Pm-3m PrMg(110) on I41/amd HfSiO4(101) by r²SCAN+rVV10 → minimum distance across the interface d_min 1.93 Å, dipole potential step across the interface 1.01 eV
Cmcm TaB(001) on I-42m Ag2ZnSnS4(103) by r²SCAN+rVV10 → minimum distance across the interface d_min 1.88 Å, dipole potential step across the interface -2.03 eV
LaNi2 (100) (Fd-3m) grown on Gd3NbO7 (010) (Cmcm) by r²SCAN+rVV10 → minimum distance across the interface d_min 2.26 Å, dipole potential step across the interface -0.71 eV
I41/amd YSi2(001) on P63/mmc LaSeF(10-10) by r²SCAN+rVV10 → minimum distance across the interface d_min 2.23 Å, dipole potential step across the interface 0.85 eV
Ti3Ge (101) (I-4) grown on BaTiSi3O9 (11-20) (P-6c2) by r²SCAN+rVV10 → minimum distance across the interface d_min 2.05 Å
YSe (100) (Fm-3m) grown on LuN (100) (Fm-3m) by r²SCAN+rVV10 → minimum distance across the interface d_min 2.36 Å, dipole potential step across the interface -0.18 eV
Ru (0001) (P6_3/mmc) grown on YPtSb (110) (F-43m) by r²SCAN+rVV10 → minimum distance across the interface d_min 2.71 Å, dipole potential step across the interface 1.53 eV
Pt2Si (112) (I4/mmm) grown on ZnO (11-20) (P6_3mc) by r²SCAN+rVV10 → minimum distance across the interface d_min 1.69 Å, dipole potential step across the interface 0.40 eV